Simulation summary

Within HSE06 (partly with r2SCAN force constants) + T-matrix and Boltzmann transport, an oxygen interstitial defect in InN (indium mononitride) (q = +1, 1 unpaired spin, defect density 1e20 cm⁻³, without phonon-carrier scattering) (remark: the same calculation in r2SCAN missed its lab check on dopants that give free carriers; the defect's scattering is probably a little low; leaves out scattering by the defect's spin or reorientation; from a small supercell, whose images affect the defect strongly; rough, as an atom is too loosely held to be harmonic) is found to have a 300 K lattice thermal conductivity k⊥c of 65.1 W/mK and a κL ∥ c at 300 K of 66.5 W/mK. Hf_Zn-doped Zn2SnO4 (P4122) at 6.25% site fraction, 1.5×10²¹ Hf/cm³ (neutral dopants in a periodic supercell, site with 6 O neighbours, lattice fixed at the undoped host's r2SCAN values, site symmetry 2) was studied in r2SCAN meta-GGA (remark: the same calculation in HSE06 missed its lab check; another form is close in energy, and other methods may prefer it), where its relative SOC correction to m_opt for the undoped host with rigid bands at the same electron concentration n equals 0.0 %. Within r2SCAN+rVV10, layered hexagonal GaN co-doped with 8.33 cat% Mg and 8.33 cat% Ge, held flat (fully relaxed Ga40Mg4Ge4N48 supercell, one special quasi-random structure) (remark: not checked against measurements) is found to have an a of 3.321 Å and a cell length c of 4.632 Å. Within HSE06 on r2SCAN geometries, a hydroxyl's H at interstitial H (charge -1; with two electrons trapped on metals) in In-Ga-O in the amorphous phase (In:Ga at. ratio 1:1) (remark: such values missed their lab check, which had only other elements; a learned potential made the glass; some sites may ionize in a larger cell; some sites aren't minima in HSE06; most sites include a lasting rearrangement of the glass; most sites are probably less stable than at charge +1) is found to have a ²H C_Q magnitude (mean of 32 sites) of 0.229 MHz, a ²H C_Q magnitude (min. of 32 sites) of 0.146 MHz, an unsigned quadrupolar coupling C_Q of the ²H nucleus, greatest value among 32 sites of 0.293 MHz, a standard deviation (1σ) of the magnitude of the ²H quadrupolar coupling constant C_Q over 32 sites of 0.045 MHz, an average of abs(C_Q) for hydrogen-2 over the 3 sites where the O it is bound to is bonded to 2 Ga of 0.190 MHz and a ²H C_Q magnitude (mean of the 9 sites on O bonded to 2 In and 1 Ga) of 0.242 MHz. Within rev-vdW-DF2, α-In2Se3-structured In2S3 bilayer, back to back with the fourfold sides outermost, AbBcA BaCcB → AbBcA CbAaC sliding (+4% equibiaxial strain, bottom-up stacking notation, uppercase anions) (remark: not checked against measurements; this method probably binds layers somewhat too strongly) is found to have an energy per unit area required to separate the layers of 17.27 meV Å⁻². A complex of sulfur substituting for nitrogen and a gallium vacancy in GaN (gallium mononitride) (charge -1, spin 1/2, about C1 symmetry, nucleus: N with 3 Ga at 1.93 to 1.94 Å, with the most spin) was studied in DD-PBE0 on HSE06 geometries, where its a_iso(¹⁴N) equals 35.1 MHz, its nitrogen-14 anisotropic hyperfine parameter (A∥ − a)/2 equals 38.4 MHz, its quadrupolar coupling constant CQ for nitrogen-14 equals 4.03 MHz and its local spin population from Voronoi analysis equals 0.834 electrons. the gas-phase protonolysis Ni(acac)2 + HI → Ni(acac)I + Hacac (Hacac: acetylacetone (enol), acac: acetylacetonate) was studied in ωB97X-D3(BJ), where its new Ni–I bond length in the first product equals 2.43 Å, its MBO of the newly formed Ni–I bond in product 1 equals 1.11, its Hirshfeld charge of Ni in the first product equals 0.36 e, its H-O distance (new bond, second product) equals 1.01 Å and its Mayer bond order of the new H-O bond in the second product equals 0.86. Within r2SCAN+rVV10//rev-vdW-DF2, the SiH2Cl2 adsorbate on the Co/Si-terminated CoSi(100) slab with a pre-existing Si adlayer of 13.7 atoms nm⁻² (slab area 1.17 × 10⁻¹⁴ cm² per cell) (remark: the same calculation in rev-vdW-DF2 missed its lab check on clean surfaces; an adsorbed state may be short-lived; it may split as it lands; the slab's lower magnetic state isn't used; it binds differently on the clean surface) is found to have a coverage-induced change in adsorption energy from the clean surface (positive if weaker) of 1.46 eV. Within r2SCAN on r2SCAN+rVV10 geometries, a surface O atom (bonded to Zn, and to Sn of the adsorbate; 0.7 Å above the adsorbate-free surface's top heavy atom) beside the adsorbed product of the step O-SnMe(NMe2)2* + H2O → O-SnMe(NMe2)(OH)* + HNMe2 (earlier: SnMe(NMe2)3 binds at O-H and loses NMe2 as HNMe2) on (0001)-oriented wurtzite-phase ZnO, surface-hydroxylated to 5.6 bridging OH groups/nm² (at a coverage of 0.92/nm²) (remark: the slab has an unscreened polarization field; the product may have lower forms) is found to have an initial-state Bader charge of O (no core hole) of -1.25 e and a QTAIM charge of O in the presence of the core hole, including the hole's charge of -0.77 e. An O atom (bonded to 2 Ga and 2 Zn at 1.86 to 2.45 Å) in Ga-Zn-O in the amorphous phase (Ga:Zn at. ratio 1:2) (quenched sample no. 4, free of defects) was studied in r2SCAN meta-GGA (remark: such values missed their lab check; a learned potential made the glass), where its nuclear quadrupole coupling constant C_Q of ¹⁷O equals -3.64 MHz and its quadrupolar asymmetry parameter ηQ equals 0.74. A complex of niobium substituting for hafnium and strontium substituting for hafnium in m-hafnium(IV) oxide (charge -1, atom: Sr with 7 O at 2.28 to 2.47 Å, part of the defect) was studied in r2SCAN meta-GGA, where its ground-state partial charge on strontium from Bader analysis equals 1.58 e. SiI2OH adspecies on the Si termination of Mo5Si3(110) was studied in RPBE//rev-vdW-DF2 (remark: the same calculation in rev-vdW-DF2 missed its lab check; some starts fell apart, so it may be short-lived), where its formation energy referenced to gas-phase H2O, SiH4, HI and H2 equals -2.31 eV. Within DFT (PBEsol), zirconium impurity at the CSL Σ3 (111)[1-10] symmetric tilt boundary in face-centred cubic aluminum (area per solute atom of 0.83 nm²) (remark: only its sign in r2SCAN was checked against measurements; may depend on the cell's size) is found to have a Rice-Wang strengthening energy per solute atom (positive = strengthening, negative = embrittling), solute in its most stable site on either fracture surface of 0.20 eV. Within r2SCAN+rVV10, RuCp2 adsorbed on bare Ru(0001) (coverage 0.99 per nm², intact) (remark: partly dissociated, with a bond stretched by over 18%) is found to have a largest-magnitude change in Ru-C bond length on adsorption (signed) of 2.536 Å and a largest-magnitude change in C-H bond length on adsorption (signed) of 0.054 Å. Within r2SCAN meta-GGA, O on As's site next to a vacancy of As in zinc-blende GaAs [F-43m] (net spin 0 μB at charge +2 and 1 μB at charge +1, in a metastable form at charge +2) (remark: one charge is never the lowest (negative U)) is found to have a configuration coordinate displacement ΔQ for the +2/+1 transition of 7.69 amu^½ Å and a peak atomic displacement for the +2/+1 charge-state pair of 0.63 Å. Within HSE06 ΔSCF on r2SCAN geometries, a complex of aluminum substituting for magnesium and gallium substituting for magnesium in MgO (magnesium monoxide) (charge 0, atom: O with 1 Al at 1.93 Å, 4 Mg at 1.97 to 2.34 Å and 1 Ga at 2.34 Å, 1.9 Å from the defect) (remark: such values missed their lab check) is found to have a ΔBE(O 1s) vs. defect-free bulk of -0.44 eV. Within RPBE//rev-vdW-DF2, the reaction Al(CH3)2ClI(a) + Cu(a) → Al(CH3)ClI(a) + Cu(CH3)(a) on Al/Cu-terminated (001) η2-CuAl (axis setting b < c < a) (remark: this method puts whole depositions too far uphill) is found to have a reaction energy at infinite separation of the adsorbed species of -0.53 eV. An O atom (bonded to 2 In, 1 Ga and 1 Zn at 1.96 to 2.17 Å) in amorphous mixed oxide of indium, gallium and zinc in the atomic proportions 1:4:1 (quenched sample no. 4, free of defects) was studied in r2SCAN meta-GGA (remark: such values missed their lab check; a learned potential made the glass), where its nuclear quadrupole coupling constant C_Q of ¹⁷O equals -1.29 MHz and its quadrupolar asymmetry parameter ηQ equals 0.41. Within ωB97M-V//ωB97X-D3(BJ), gaseous SbCl2(thf) (name: dichloro(tetrahydrofuran)antimony) (remark: not checked against measurements) is found to have an adiabatic electron affinity (optimised anion fragmented but still loosely held together) of 1.89 eV. Within r2SCAN+rVV10//rev-vdW-DF2, the reaction AlH3(N(CH3)3)* → AlH3* + N(CH3)3* on Al-terminated RuAl(100) precovered with 2.5 Me-amd per nm² (1.61 nm² cell, Me-amd: N,N'-dimethylacetamidinate) (remark: the same calculation in rev-vdW-DF2 missed its lab check on clean surfaces' barriers; only an estimate, as no saddle converged) is found to have an activation energy from the adsorbed reactant of 0.65 eV. Within r2SCAN meta-GGA, an iron interstitial defect in cubic ordered Ga0.875Al0.125As [F-43m] (alloy with an ordered atomic arrangement) (remark: a lower state may be missing) is found to have a number of unpaired electrons in the +2 charge state of 4, a number of unpaired electrons in the +1 charge state of 3, a number of unpaired electrons in the 0 charge state of 2, a local magnetic moment on the Fe atom in charge state +2, within its PAW sphere of 3.10 μ_B, a local magnetic moment on the Fe atom in charge state +1, within its PAW sphere of 2.77 μ_B and a local magnetic moment on the Fe atom in charge state 0, within its PAW sphere of 2.22 μ_B. Within HSE06 hybrid DFT, lanthanum substituting for zirconium in ordered Hf0.5Zr0.5O2 [Pc] (polar orthorhombic phase, Hf and Zr in alternate (001) planes, charge +1, spin 1, about C1 symmetry, nucleus: Zr with 7 O at 2.02 to 2.28 Å, 7.23 Å from the atom with the most spin) (remark: a lower, rearranged state exists; the defect's images may have set the spin's place) is found to have an e²qQ/h (⁹¹Zr) of 35.2 MHz, an electric field gradient asymmetry parameter of 0.81, a local spin population from Voronoi analysis of -0.013 electrons, a Ns↑ − Ns↓ in the atom's PAW sphere of -0.003 electrons and a d-orbital spin population in the atom's PAW sphere of -0.010 electrons. Hf0.5Zr0.5O2:Na (Pca2₁, 6.25% cation-site substitution, 4.69% of O sites vacant for charge balance) (fully relaxed Hf15Zr15Na2O61 supercell, one special quasi-random structure) was studied in r2SCAN+rVV10, where its V per cation equals 33.64 Å3 and its mean polar displacement of the anions from their fluorite sites equals 0.225 Å. hexagonal Zr (zirconium) [P63/mmc] (fully relaxed (0001)[2-1-10] shear deformation) was studied in r2SCAN meta-GGA, where its shortest Zr–Zr bond length at peak stress among bonds present in the unstrained crystal equals 3.02 Å and its longest Zr–Zr bond length at peak stress (bonds as defined in the unstrained crystal) equals 3.47 Å. Within ωB97M-V/C-PCM//B3LYP-D4, Si–O bond scission in Si(OSiH3)F2-OSiH3, a molecular model of SiO2, via acidic hydrolysis with H3O⁺ in water (1 extra explicit H2O, etchant concentration 1 mol/L, stepwise via adduct) (remark: this method missed its lab check; with so few waters the separated reactants lie too high, so the etchant seems too reactive) is found to have a reactant-complex free energy at 25 °C, referenced to the free reactants of 48.4 kJ/mol, a ΔG of the first intermediate (adduct) vs. separated reactants at 25 °C of 89.9 kJ/mol, a ΔG of TS2 vs. separated reactants (H transfer, 25 °C) of 112.9 kJ/mol, a Gibbs energy ΔG of the 2nd intermediate (addition complex) relative to the infinitely separated reactants at 25 °C of 81.4 kJ/mol, a Gibbs energy of the third reaction intermediate (adduct) minus the summed Gibbs energies of the individual reactants at 25 °C of 84.3 kJ/mol and a free energy of the H-transfer transition state TS3 relative to the isolated reactants at 25 °C of 100.2 kJ/mol. the gas-phase TS for protolytic formation of Zr(CH3O)3Cl from Zr(CH3O)2Cl2 and CH3OH with release of HCl (via the spin-singlet route) was studied in ωB97X-D3(BJ), where its distance between the H and Cl atoms of the bond being made equals 1.36 Å and its Mayer bond order (MBO) of the H–Cl bond being formed equals 0.78. an adsorbed Ta monomer on Co(0001) stretched biaxially by 3% was studied in r2SCAN+rVV10 (remark: not checked against measurements), where its lowest hopping diffusion barrier equals 0.299 eV. Within rev-vdW-DF2, an ordered monolayer of the thiol C12H26S (R-SH → RS* + ½ H2, R = dodecyl) on tetragonal W2N of β-Mo2N type, bare (001) surface (surface density 3.64 molecules per nm², 2 in each cell) (remark: not checked against measurements; the uncoated surface has a lower, rebuilt form) is found to have an energy of reaction per attached molecule starting from the unfunctionalised substrate and the gas (negative if downhill) of -3.19 eV and a reaction energy per unit area relative to the uncoated surface and gas-phase molecules (negative = favorable) of -11.6 eV/nm². an unsupported 6-cation-layer slab model of the rutile (P42/mnm) GeO2 (101) surface (equilibrium in-plane lattice, per-area values based on the as-cut area, adsorbate-free) was studied in r2SCAN+rVV10 (remark: not checked against measurements), where its average bond length in cation layer 1 from the surface (averaged over both surfaces) equals 1.852 Å, its average bond length in cation layer 2 from the surface (averaged over both surfaces) equals 1.879 Å and its average bond length in cation layer 3 from the surface (averaged over both surfaces) equals 1.880 Å. SiH3SiH2SiH2/TaSi2(10-12) (Si termination, N(CH3)2 precoverage 3.9 nm⁻²) (slab area 1.53 × 10⁻¹⁴ cm² per cell) was studied in optB88-vdW//rev-vdW-DF2 (remark: the same calculation in rev-vdW-DF2 missed its lab check on clean surfaces; the surface itself rearranges; the layer rearranges into a higher form than its reference, and a lower one may exist; an adsorbed state may be short-lived), where its formation energy relative to SiH4(g) and H2(g) equals -0.04 eV and its coverage-induced change in adsorption energy from the clean surface (positive if weaker) equals 1.30 eV. Within ωB97X-D3(BJ), gaseous CoCp(vtms)⁺ (quartet, cation of: (cyclopentadienyl)(vinyltrimethylsilane)cobalt) (remark: a ground state's spin is unsure) is found to have a Hirshfeld charge of the cobalt atom of 0.40 e, a Hirshfeld charge on the Cp ligand of 0.18 e, a Hirshfeld charge on the vinyltrimethylsilane ligand of 0.42 e, a Hirshfeld spin on Co of 2.50, a Hirshfeld spin on Cp of 0.40 and a Hirshfeld spin population on the vinyltrimethylsilane ligand of 0.09. Within optB88-vdW//rev-vdW-DF2, *HfH(NH)Cl → *Hf(NH)Cl + *H on the Hf/N-terminated HfN(100) facet (remark: the same calculation in rev-vdW-DF2 missed its lab check) is found to have an activation energy from the adsorbed reactant of 0.88 eV.